According to r²SCAN+D3(BJ), CaC4S4 (I41/amd, No. 141) (remark: doubtful) has a hole effective mass (harmonic mean over directions) of 1.798 m0. According to GGA-PBEsol, Al3GaS3Se3 (R3) (remark: doubtful) has a hole effective mass (harmonic mean over directions) of 1.076 m0.